Calculated properties

We ran rev-vdW-DF2 on AlO adsorbed on Mo(321) and found that its shortest bond from adsorbate Al to surface Mo is 2.64 Å, its shortest bond from adsorbate O to surface Mo is 2.08 Å and its Al-O bond length within the adsorbate is 1.83 Å. We ran r2SCAN+rVV10 on gadolinium- and silicon-doped Pca2_1 ZrO2 with the two dopants on 6.25% and 3.12% of the cation sites respectively and 1.56% of the O sites vacant for charge compensation (stress-free, one quasi-random Zr29Gd2SiO63 cell, single domain, axis 1 the long one and 3 along the polarization as counted from fluorite) (remark: not checked against measurements) and found that its elastic constant C11 is 329 GPa, its elastic constant C22 is 371 GPa, its elastic constant C33 is 370 GPa, its elastic constant C23 is 128 GPa, its elastic constant C13 is 116 GPa and its elastic constant C12 is 136 GPa.